Q: What does transition-state theory on rev-vdW-DF2//r²SCAN+rVV10 give for MoO2Cl2 adsorbed on a full inhibitor layer of pinacolborane (bound by HBpin + H* → BC6H12O2* + H2; 2.7 per nm²), less one molecule per cell, on a-Al2O3 (7.2 OH/nm²) (1.11 nm² periodic slab, gas held at 10 Pa) (remark: not checked against measurements; one patch of a glass that a learned potential made; the slab has a lower form; with estimated vibrations)?
A: The lg θeq for molecular adsorption at 400 °C, with no reactions considered is -5.7.

Task: estimate the transition-state theory on HSE06-D3(BJ)//r²SCAN+rVV10 result for Mo(CO)6 adsorbed on chlorinated monoclinic HfO2(-111), with 2.3 terminal Cl and 6.9 bridging Cl per nm² (1.31 nm² cell, gas at 10 Pa) (remark: not checked against measurements; includes the strain of a crowded layer).
Answer: lg θeq for molecular adsorption at 250 °C, with no reactions considered -7.7

Q: What does transition-state theory on r²SCAN+rVV10 give for WOCl4 adsorbed on a full inhibitor layer of butanethiol (bound by BuSH → C4H9S* + ½ H2; 6.1 per nm²), less one molecule per cell, on W (110), bare (1.48 nm² periodic slab, gas held at 10 Pa) (remark: not checked against measurements; it binds more strongly between the inhibitors; the adsorbed precursor is ionized, so this holds only at about one per cell; the reference layer relaxed to a lower form; with estimated vibrations)?
A: The lg θeq for molecular adsorption at 400 °C, with no reactions considered is -0.6.

Task: estimate the transition-state theory on r²SCAN+rVV10 result for Mo(CO)6 adsorbed on a full inhibitor layer of bis(dimethylamino)dimethylsilane (bound by SiMe2(NMe2)2 → SiC4H12N* + C2H6N*; 1.1 per nm²), less one molecule per cell, on bare TiN(100) surface (1.78 nm² periodic slab, gas held at 10 Pa) (remark: not checked against measurements; its electronic state is in doubt; with estimated vibrations).
Answer: lg θeq for molecular adsorption at 250 °C, with no reactions considered 0.0

Task: estimate the transition-state theory on r²SCAN+rVV10 result for tris(methylcyclopentadienyl)yttrium adsorbed on a full inhibitor layer of (dimethylamino)trimethylsilane (bound by SiMe3(NMe2) + H* → SiC3H9* + C2H7N; 2.8 per nm²) on a-SiO2 (4.1 OH/nm²) (1.45 nm² periodic slab, gas held at 10 Pa) (remark: not checked against measurements; one patch of a glass that a learned potential made; the slab has a lower form; with estimated vibrations).
Answer: lg θeq for molecular adsorption at 250 °C, with no reactions considered -7.8

Q: What does transition-state theory on r²SCAN+rVV10 give for (1,3-cyclohexadiene)(methylcyclopentadienyl)iridium adsorbed on amorphous Si3N4, surface groups: 4.3 NH2/nm² + 4.3 NH/nm² (1.16 nm² periodic slab, gas held at 10 Pa) (remark: not checked against measurements; one patch of a glass that a learned potential made; the slab has a lower form)?
A: The lg θeq for molecular adsorption at 250 °C, with no reactions considered is -6.1.

Q: What does transition-state theory on r²SCAN+rVV10 give for tetrakis(dimethylamido)hafnium adsorbed on a full inhibitor layer of (dimethylamino)trimethylsilane (bound by SiMe3(NMe2) + H* → SiC3H9* + C2H7N; 3.3 per nm²) on Si0.5Ge0.5(100) terminated with OH on the Si atom and H on the Ge atom of every dimer, on alternate sides of the row (1.22 nm² periodic slab, gas held at 10 Pa) (remark: not checked against measurements; one random arrangement of the alloy; with estimated vibrations)?
A: The lg θeq for molecular adsorption at 250 °C, with no reactions considered is -10.1.

Q: What does transition-state theory on rev-vdW-DF2//r²SCAN+rVV10 give for RuO4 adsorbed on a full inhibitor layer of butyltrihydroxysilane (bound by Si(nBu)(OH)3 → SiC4H11O3* + ½ H2; 5.4 per nm²), less one molecule per cell, on Cu (111), bare (1.48 nm² periodic slab, gas held at 10 Pa) (remark: not checked against measurements; it binds more strongly between the inhibitors; the reference layer relaxed to a lower form; with estimated vibrations)?
A: The lg θeq for molecular adsorption at 250 °C, with no reactions considered is -4.5.

Task: estimate the transition-state theory on r²SCAN+rVV10 result for tricarbonyl(trimethylenemethane)ruthenium adsorbed on a full inhibitor layer of (dimethylamino)trimethylsilane (bound by SiMe3(NMe2) → SiC5H14N* + H*; 2.7 per nm²) on unpassivated (111)-oriented CoSi2 with a terminal Si-Co-Si trilayer (1.10 nm² periodic slab, gas held at 10 Pa) (remark: not checked against measurements; with estimated vibrations).
Answer: lg θeq for molecular adsorption at 250 °C, with no reactions considered -9.7

Q: What does transition-state theory on rev-vdW-DF2//r²SCAN+rVV10 give for tricarbonyl(trimethylenemethane)ruthenium adsorbed on a full inhibitor layer of butanethiol (bound by BuSH + OH* → C4H9S* + H2O; 4.1 per nm²) on amorphous MoO3 with 4.1 OH per nm² (a model of molybdenum's native oxide) (1.46 nm² cell, gas at 10 Pa) (remark: not checked against measurements; one patch of a glass that a learned potential made; with estimated vibrations)?
A: The lg θeq for molecular adsorption at 250 °C, with no reactions considered is -8.2.

Task: estimate the transition-state theory on rev-vdW-DF2//r²SCAN+rVV10 result for MoF6 adsorbed on Ru(0001) with 1 ML of H in fcc hollow sites (1.01 nm² periodic slab, gas held at 10 Pa) (remark: not checked against measurements; a structure isn't fully relaxed; another reaction may be faster).
Answer: lg θeq for molecular adsorption at 250 °C, with no reactions considered -7.3

Q: What does transition-state theory on rev-vdW-DF2//r²SCAN+rVV10 give for HfCl4 adsorbed on a full inhibitor layer of 3-hexyne (bound by hexyne + H* → C6H11*; 2.8 per nm²) on wurtzite CoO(0001) with 5.7 bridging OH per nm² (a model of native cobalt oxide) (1.40 nm² periodic slab, gas held at 10 Pa) (remark: not checked against measurements; this method nearly closes the oxide's gap; with estimated vibrations)?
A: The lg θeq for molecular adsorption at 250 °C, with no reactions considered is -10.5.

Task: estimate the transition-state theory on rev-vdW-DF2//r²SCAN+rVV10 result for MoCl5 adsorbed on a full inhibitor layer of (dimethylamino)trimethylsilane (bound by SiMe3(NMe2) + H* → SiC3H9* + C2H7N; 2.8 per nm²) on hydroxylated (0001) face of hexagonal wurtzite ZnO with OH in bridging positions at 5.6 groups per nm² (1.44 nm² periodic slab, gas held at 10 Pa) (remark: not checked against measurements; the polar slab has an unscreened field; with estimated vibrations).
Answer: lg θeq for molecular adsorption at 400 °C, with no reactions considered -10.3

Task: estimate the transition-state theory on rev-vdW-DF2//r²SCAN+rVV10 result for HfCl4 adsorbed on a full inhibitor layer of (dimethylamino)trimethylsilane (bound by SiMe3(NMe2) → SiC5H14N* + ½ H2; 2.0 per nm²), less one molecule per cell, on bare tetragonal W2N(001), of the β-Mo2N type (1.46 nm² cell, gas at 10 Pa) (remark: not checked against measurements; its electronic state is in doubt; the slab has a lower form; with estimated vibrations).
Answer: lg θeq for molecular adsorption at 250 °C, with no reactions considered 0.0

Q: What does transition-state theory on r²SCAN+rVV10 give for (dimethylamino)trimethylsilane adsorbed on bare Rh(111) (0.99 nm² cell, gas at 10 Pa) (remark: r2SCAN+rVV10's magnetism here may be an artefact)?
A: The lg θeq for molecular adsorption at 250 °C, with no reactions considered is -0.4.